At the MACE-MPA-0 (machine-learned potential) level, Co6Ga5Al (Cmmm) (remark: without LO-TO splitting) shows an ω_max(Γ) of 313 1/cm.